Computed values

| formula | space group | system | functional | remark | electron effective mass [electron masses] |
|---|---|---|---|---|---|
| defect chalcopyrite ZnGa2Se4 | I-4 | -2% biaxial strain in the (001) plane | DFT-r2SCAN | - | 0.17 |
| monoclinic ordered In$_{0.5}$GaAl$_{0.5}$O$_3$ | No. 8 | -1.6% biaxial strain parallel to (001) | DFT-PBEsol | - | 0.26 |
| trigonal ordered In$_{0.25}$Ga$_{0.5}$Al$_{0.25}$S | No. 156 | - | PBE+D3(BJ) | - | 0.66 |
| orthorhombic Pb$_3$ZrTi$_2$O$_9$ | No. 35 | - | DFT-PBE | doubtful | 1.14 |
| rhombohedral SrAl$_2$SnO$_6$ | No. 155 | - | optB88-vdW | - | 0.24 |
| ZnTiMoO6 | Cm | - | DFT (LDA) | doubtful | 1.87 |
| trigonal ordered Al$_{0.5}$Ga$_{0.5}$P | No. 156 | - | DFT-PBE | doubtful | 0.29 |
| hexagonal ordered InGa$_{0.5}$Al$_{0.5}$S$_3$ | No. 187 | - | DFT-PBEsol | - | 0.09 |